pyridine adsorbed on dried amorphous SiO2, with strained, exposed Si and 1.4 free OH per nm², 0.69 intact molecules per nm² / CCSD(T)-corrected RPA+rSE//r²SCAN+rVV10 (remark: this method missed its lab check; one small patch, and a learned potential made the glass; the surface is metastable, as it has a lower form) / adsorption energy (negative if bound): -1.83 eV
atomic F adsorbed on chlorinated α-Al2O3(0001), with 5.1 terminal Cl and 5.1 bridging OH per nm², at an adsorbate coverage of 0.73 per square nanometre / HSE06-D3//r²SCAN+rVV10 (remark: not checked against measurements; distant slab atoms move, so it may depend on the cell's size; at best metastable, as a reacted form is lower in r2SCAN+rVV10) / adsorption energy (negative if bound): -1.75 eV / adsorption energy (against half a free F2 molecule): -0.98 eV
SiH3(NEt2) adsorbed on bare Si(100), with buckled dimers (p(2×2)), 0.85 intact molecules per nm² / ωB97M-V//r²SCAN+rVV10 (remark: the same calculation in r2SCAN+rVV10 missed its lab check; at best metastable, as a reacted form is lower in r2SCAN+rVV10) / adsorption energy (negative if bound): -1.87 eV